hydroxylated MgO(111), with 13.1 bridging OH per nm², after replacing 3.3 OH per nm² by Br, 0.92 nm² cell by HSE06//r²SCAN+rVV10 => modification-induced vacuum level shift, measured against the potential deep inside the slab 2.96 eV
2H-MoSe₂, Ag_Mo center by HSE06 (remark: not converged with the cell's size; less sure for a partly filled d or f shell) => E(+1/0) - E_VBM 0.16 eV, E_CBM - E(+1/0) 1.26 eV
AlN(101̄0) with one NH₂ adsorbed at each top-layer Al site and one H at each top-layer N site, O atom (in C3H10AlN2O; bonded to C and Al; accepting 2 H bonds from N) of the adsorbed product of the step N-AlMe(OiPr)* + N2H4 → N-Al(OiPr)(NHNH2)* + CH4 (earlier: AlMe2(OiPr) monomer binds at N-H and loses Me as CH4), adsorbate coverage of 1.08 per nm² by HSE06 ΔSCF on r²SCAN+rVV10 geometries (remark: its lab check passed, but had no case like this; the product may have lower forms) => O 1s core-level binding energy (CLBE, from the surface's pre-adsorption vacuum level, aligned to one measured peak) 535.13 eV
F_i defect in amorphous Ga-Zn oxide, cation ratio Ga:Zn = 1:2, site where it relaxes to a fluoride ion in the -1 charge state, d(F–Zn) = 2.04, 2.11, 2.14 Å, EF = EC, μ_F = ½E(F₂) by HSE06 (remark: a learned potential made the glass; not checked against measurements; one site in one model) => defect formation energy E^f[X^q] for q = -1 -3.55 eV
Si–O bond scission by H₂F₃⁻(aq) in the As-doped oxide cluster model Si(OH)₃-OAs(OH)₂, 3 additional explicit water molecules, 1 M etchant, associative mechanism by ωB97M-V/C-PCM//B3LYP-D4 (remark: this method missed its lab check; the change with temperature is unreliable) => log10 k (Eyring, per bond, k in s⁻¹, 80 °C, 1 M etchant) 3.7
cleavage of Si₂H₆* into SiH₃SiH₂* + H* on a δ-Ni₂Si(100) slab (cell axes b < a < c) terminated by Ni and pre-covered by 5.7 Cl per nm², surface cell area 1.05 nm² by RPBE//rev-vdW-DF2 (remark: not checked against measurements; the layer rearranges into a higher form than its reference, and a lower one may exist; it may split as it lands; an adsorbate has partly split) => ΔrE for separately adsorbed species 0.04 eV
an O vacancy near the interface of amorphous ZrO2 on amorphous Al2O3, 5.2 Å into the amorphous Al2O3 from interface 1, at a site bonded to 3 Al by HSE06 (remark: one site in one model; a metastable level; a nearby site is lower; a lower state of another sort isn't counted; a lower structure may be missing; this method missed its lab check) => thermodynamic charge-state transition energy (+2/+1) measured from the valence band top of amorphous ZrO₂ 2.80 eV, trap depth below the conduction band of amorphous ZrO₂, +2/+1 transition 2.27 eV, thermodynamic charge-state transition energy (+2/+1) measured from the valence band top of amorphous Al₂O₃ 2.67 eV, trap depth below the conduction band of amorphous Al₂O₃, +2/+1 transition 2.77 eV
tetragonal rutile SnO₂, (In_Sn–In_Sn) defect complex, charge 0, spin 1, about Cs symmetry, nucleus: Sn with 6 O at 2.01 to 2.16 Å, 5.13 Å from the atom with the most spin by HSE06 (remark: the isotropic part lacks core polarization) => ¹¹⁹Sn isotropic hyperfine parameter 61.3 MHz, anisotropic ¹¹⁹Sn hyperfine coupling constant b (A∥ = a + 2b) 2.94 MHz
bare W(110), surface W atom (bonded to 10 W, and to C of the adsorbate; 0.1 Å above the adsorbate-free surface's top heavy atom; one of 2 alike) beside intact adsorbed hexafluorobutadiene, coverage 0.88 per nm² by RPBE ΔSCF on r²SCAN+rVV10 geometries (remark: its lab check passed, but had no case like this; at best metastable, as a reacted form is lower) => W 4f7/2 binding energy (referenced to the Fermi level, calibrated to one measured line) 31.03 eV, W 4f7/2 BE shift from the substrate signal -0.36 eV
OH adsorbed on the Rh(111) surface with 1.3 preadsorbed Cp ligands per nm², surface cell area 1.57 nm² by RPBE//rev-vdW-DF2 (remark: the same calculation in rev-vdW-DF2 missed its lab check on clean surfaces) => formation energy referenced to gas-phase H₂O and H₂ 0.45 eV
hydroxylated m-HfO₂(001) (7.6 bridging OH nm⁻²), reaction O-H* + O-Zr(NMe2)3* → (O)2Zr(NMe2)2* + HNMe2 (later ligand exchange; following O-H* + Zr(NMe2)4 → O-Zr(NMe2)3* + HNMe2; the grafted Zr is bonded to two O and one OH of the surface), 1.06 nm² supercell by HSE06-D3(BJ)//r²SCAN+rVV10 => vacuum-referenced LUMO level of the slab after the step and desorption of any gaseous product -1.19 eV
H₂O₂/F⁻ oxidation of the Si-Si bond in the silicon cluster model SiH(SiH₃)F-SiH₃, in water, multi-step oxidation pathway, 3 extra explicit waters, 1 mol L⁻¹ pre-associated etchant by r²SCAN-D4/SMD//B3LYP-D4 (remark: this method missed its lab check; the change with temperature is unreliable) => base-10 logarithm of the per-bond Eyring rate in s⁻¹ at 80 °C and a pre-associated etchant concentration of 1 mol L⁻¹ 6.2
a-In-Zn-O (cation ratio In:Zn = 1:1), O atom (bonded to 4 Zn; 2.88 Å from the defect) at an O vacancy holding two H (charge 0; as two H on metals; the missing O was bonded to 3 In; nearest metals In at 1.9 Å, In at 2.3 Å, In at 2.4 Å, Zn at 3.2 Å and Zn at 3.3 Å) by LAK on r²SCAN geometries (remark: such values missed their lab check; a learned potential made the glass; includes a lasting rearrangement of the glass) => ¹⁷O quadrupolar coupling constant C_Q 2.78 MHz
surface dissociation step NH₃* + * → NH₂* + H* on Al/Ru-terminated RuAl(110) by rev-vdW-DF2 (remark: not checked against measurements) => ΔrE for separately adsorbed species -0.22 eV
oxidation by aqueous ClO⁻ of the Ge–Ge bond in germanium modeled as a GeH₂(OH)–GeH₃ cluster, 3 additional explicit water molecules, 1 M etchant, stepwise oxidation by ωB97M-V/SMD//B3LYP-D4 (remark: this method missed its lab check; no saddle was found, so a constrained structure stands in for it; in ωB97M-V/SMD it lies below a neighboring minimum, so is no barrier from that side) => relative Gibbs energy of TS1 (Ge-O formation, 25 °C, separated reactants taken as zero) 29.7 kJ/mol
amorphous Si₄₀O₇₀ (SiOₓ, x = 1.75), reaction Si-O + H2 → Si-H + H-O of one molecule with one Si-O bond, at a single Si–O bond (length 1.63 Å) picked for a low-lying product, the Si attacked having 4 O bonded and the O leaving having 2 Si, angled 139° to the bond, product structure by r²SCAN+rVV10 (remark: the glass is a bond-switching model) => net Bader charge of the silicon atom under attack 3.12 e, Bader charge of the leaving oxygen -1.48 e, QTAIM charge of the molecule's attacking H atom -0.65 e, Bader charge of the transferred hydrogen 0.66 e
CrF₃(011̄2) at its fivefold site, reaction Cr(NMe2)* + F* + Ga(NMe2)3(g) → Cr(NMe2)2* + GaF(NMe2)2(g) at a top Cr atom (originally bonded to 5 F), 1.27 nm² surface cell by HSE06-D3(BJ)//r²SCAN+rVV10 (remark: not checked against measurements; a ligand is more a radical than an anion; a state may be metastable; another spin state is close in energy; electrons also move or pair; includes a change of distant moments; its electronic state is in doubt) => ΔE_uptake of the ligand 1.07 eV
decomposition of SiHCl₃* to SiHCl₂* + Cl* over silicon-terminated NbSi₂(101̄2) with preadsorbed bromine (6.5 atoms/nm²), surface cell area 1.53 nm² by optB88-vdW//rev-vdW-DF2 (remark: not checked against measurements; the surface itself rearranges) => ΔrE for separately adsorbed species 0.70 eV
gas-phase reaction of TiI₄ with CH₃C(O)OH to form Ti(CH₃C(O)O)I3 by proton transfer and HI elimination by ωB97X-D3(BJ) => r(Ti–O) for the bond formed in the first product 2.00 Å, Mayer bond order between the newly bonded Ti and O atoms in the first product 1.25, Hirshfeld partial charge on the Ti atom of the first product 0.30 e, length of the new hydrogen–iodine bond in the second reaction product 1.61 Å, BO_Mayer(H–I) of the new bond in product 2 0.99
Os (P6₃/mmc, No. 194), substrate-free layer, 1.08 nm thick, parallel to the (0001) plane, 5 layers of atoms, upper face decorated with ordered hydrogen adatoms (7.7 nm⁻²), J ∥ [11̄00], T = 300 K by PBEsol on rescaled r²SCAN geometries (remark: not checked against measurements) => ballistic conductance per unit width for a Fermi level shift of -0.2 eV 17.9 G₀/nm, ballistic conductance per unit width for a Fermi level shift of -0.1 eV 18.7 G₀/nm, ballistic conductance per unit width for a Fermi level shift of +0.1 eV 18.9 G₀/nm, ballistic conductance per unit width for a Fermi level shift of +0.2 eV 19.4 G₀/nm
intermediate of the gas-phase ligand exchange Ta(N(CH3)2)5 + BH3 → TaH(N(CH3)2)4 + BH2N(CH3)2, S = 0, new bonds formed and old bonds not yet broken by ωB97X-D3(BJ) => Ta–N separation for the bond that undergoes scission in the reaction 2.31 Å, Mayer bond index of the Ta-N bond that the reaction cleaves 0.39, B–H separation for the bond that undergoes scission in the reaction 1.28 Å, Mayer bond index of the B-H bond that the reaction cleaves 0.57, r(Ta–H) for the bond made in the reaction 1.99 Å, Ta-H Mayer bond order (bond formed by the reaction) 0.35
a-InGaZnO₄ (low density, 4.75 g/cc), O atom (neighbours Ga at 1.88 Å (which has 4 O), In at 2.07 Å (5 O), In at 2.12 Å (5 O); 2.76 Å from the defect) at an O vacancy with one H 4.1 Å away (charge +1; as H on metal; the missing O was bonded to 2 Ga and 1 Zn; the metals nearest to the vacant site are Zn at 2.0 Å, Ga at 2.5 Å, Ga at 3.3 Å, In at 3.6 Å and In at 3.7 Å) by r2SCAN (remark: not checked against measurements; a learned potential made the glass; includes a lasting rearrangement of the glass; without the cell's charged background, about 0.2 eV higher per unit of positive charge; with the core hole its sign may differ) => initial-state contribution to the O 1s binding energy shift from the average over O atoms in the defect-free film 0.22 eV, initial-state O 1s core-level binding energy shift relative to the same atom in the defect-free structure -0.56 eV
a-In-Ga-O (cation ratio In:Ga = 1:1), 11 non-hydroxyl O atoms (those within 4 Å of the defect) at interstitial H (charge +1; as a hydroxyl; nearest metals In at 2.5 Å, In at 2.6 Å, In at 2.7 Å, Ga at 2.8 Å and Ga at 2.8 Å) by r2SCAN (remark: not checked against measurements; a learned potential made the glass; includes a lasting rearrangement of the glass; without the cell's charged background, about 0.2 eV higher per unit of positive charge) => average initial-state O 1s core-level binding energy shift relative to the same atoms in the defect-free structure 0.07 eV
ScAl (Pm3̄m, No. 221), free-standing [111] nanowire (d = 0.77 nm), modeled as a periodic Al₇Sc₇ cell of 14 atoms by RPBE on rescaled r²SCAN geometries (remark: partly reconstructed from the ideal cut) => N(EF) 0.701 states/(eV atom)
Zn_4 on a bare (110)-oriented rutile TiO₂ substrate, most stable structure located, not reacted with the substrate by rev-vdW-DF2 (remark: the same calculation in r2SCAN+rVV10 missed its lab check; depends on the slab's thickness; the flat form isn't level) => energy per atom to break the cluster up completely into isolated adatoms on the surface 0.39 eV, detachment energy of one atom to an isolated adatom 0.33 eV, formation energy per atom relative to the bulk metal 0.42 eV, Eb = (E_slab + n E_atom − E_cluster/slab)/n 0.68 eV, E_frag (2 + 2 atoms, fragments adsorbed) 0.82 eV
freestanding (1̄11)-oriented monoclinic HfO₂ (P21/c) thin film with a thickness of 6 cation layers, 2 H₂O per face per 44 Å² cell, with 2 Y substituting Hf and 1 O vacancy in the same cell, dopants in the central layers by PBEsol on r²SCAN+rVV10 geometries (remark: not checked against measurements) => dopant formation energy with bixbyite Y₂O₃ as source and monoclinic HfO₂ as sink 0.746 eV per Y
ordered Hf₀.₅Zr₀.₅O₂ (Pc, No. 7), (N_O–Ga_Hf) defect complex, polar orthorhombic phase, Hf and Zr in alternate (001) planes, charge -1, spin 1/2, on the O site with 2 Hf and 1 Zr at a mean 2.11 Å, about C1 symmetry, nucleus: O with 2 Hf at 2.03 to 2.16 Å and 1 Zr at 2.16 Å, 2.68 Å from the atom with the most spin by HSE06 (remark: this charge is never the stable one) => ¹⁷O hyperfine coupling (Axx + Ayy + Azz)/3 -15.5 MHz, axial component of the ¹⁷O hyperfine tensor, (A∥ − A_iso)/2 -7.49 MHz, eQV_zz/h at the ¹⁷O nucleus 1.60 MHz, η 0.51, local spin population from Voronoi analysis 0.043 electrons, atomic s spin population ρs (PAW sphere) 0.002 electrons
Nb2N (P-31m), interstitial C, most stable site, C takes a site of N and pushes that atom out, C next to 6 Nb, host N displaced off the lattice sites by r2SCAN => shortest carbon-niobium distance 2.18 Å, off-center displacement of C from the vacancy at the nearest ideal N site 0.02 Å
gas-phase ion-pair formation e⁻ + HfF4(NCMe) → HfF4⁻ + MeCN⁺ + e⁻, NCMe: acetonitrile by CCSD(T)//ωB97X-D3(BJ) (remark: not checked against measurements) => Eth (thermochemical, 0 K) 12.55 eV
Pd₂Si (P6̄2m, No. 189), Bi_Si center, most favorable crystallographically distinct site by r2SCAN => q_Bader(Bi) 0.55 e, Bi site moment, m(Bi) 0 Bohr magnetons, Ω_rel 15.3 Å^3, shortest bismuth-palladium distance 2.61 Å
fluorinated monoclinic ZrO2(-111), with 18.0 F per nm², ligand transfer F* + SiHCl(CH3)2 → H* + SiFCl(CH3)2, which hands H to a top Zr atom (originally bonded to 5 F and 3 O), 1.33 nm² cell by HSE06-D3(BJ)//r²SCAN+rVV10 (remark: r2SCAN+rVV10 missed its lab check on barriers; the starting site has a lower form; the surface is metastable, as it has a lower form) => Ea from the adsorbed state 1.11 eV, transition-state energy relative to the separated reactants 0.35 eV, activation energy of the reverse reaction, measured from the adsorbed products 0.35 eV
GaAlAs2 (P-4m2) with Si on 12.5% of the Al sites (1.4×10²¹ cm⁻³), ordered alloy, periodic array of neutral dopants, at the undoped r2SCAN lattice, no spin-orbit coupling by TASK on r²SCAN geometries (remark: not checked against measurements) => dopant-induced VB edge shift (host-core reference) -0.070 eV, Bloch spectral weight of the VB edge 99 %, percentage contribution of silicon to the valence band maximum (VBM) 0.7 %, CBM shift upon doping, with host-core alignment -0.114 eV, spectral weight retained by the conduction band edge 97 %, Si share of the CB edge 2.1 %